First-principles data

AgCu2TiS4 (space group I-42m), phosphorus at the sulfur position (P(S)), 1 of 16 replaced / r2SCAN-L / density of states within about 0.4 eV of the Fermi level: 0.494 states/eV per atom
(001) Ta2Mn surface (space group I4/mmm), 4.8-Å-thick slab / HSE06 (remark: doubtful: it includes the strain energy of another functional's geometry) / surface energy: 3.4 J/m²
La2AsSb (space group P6_3/mmc), neutral lanthanum vacancy (V(La)), 32 atoms per supercell / r²SCAN / density of states within about 0.4 eV of the Fermi level: 0.406 states/eV per atom
ZrCoZn4 (space group Pmma) / HSEsol / density of states within about 0.4 eV of the Fermi level: 0.327 states/eV per atom
(11-20) NaNiO6I surface (space group P312), 7.4-Å-thick slab / HISS / largest spin moment on one atom: 0.836 μB
HgZn7S4Te4 (space group P3m1) / r2SCAN+D3(BJ) / calculated gap between filled and empty levels: 0.000 eV
Zr2RhAu6 (space group C2/m), (010) surface, 3.8 Å film / r²SCAN / density of states within about 0.2 eV of the Fermi level: 0.383 states/eV per atom
CaCu2O3 (space group Pmmn), scandium at the copper position (Sc(Cu)), x_Sc = 6.25% / r²SCAN / lattice constant a: 4.092 Å / lattice constant b: 10.17 Å / lattice constant c: 3.505 Å / mean distance from the doped site to its 4 nearest neighbours: 2.060 Å / change in volume per atom: -0.059 %
Zn5SeTe4 (space group I-4m2) / LDA / electron effective mass: 0.07 electron masses
Ge2C (space group I41/amd), (110) surface, 7.4 Å film / rMS-RPBEl / work function: 5.0 eV
(11-20) Hf2GaC surface (space group P6_3/mmc), 8.1-Å-thick slab / HSE06 / work function: 3.1 eV
SrWO4 (space group C2/c), bismuth at the tungsten position (Bi(W)), 1 of 4 replaced / HSE06 / calculated widest gap near the Fermi level: 2.925 eV / calculated gap between filled and empty levels: 0.118 eV / net spin moment of the cell: 1 μB / largest spin moment on one atom: 0.397 μB